Calculated properties

## BiAlF6 (R-3, No. 148)
TASK results
electron effective mass m*: 1.24 m_0

## Mg3Zn3S4Te2 (P3m1, No. 156)
r2SCAN meta-GGA results
electron effective mass m*: 0.21 m_0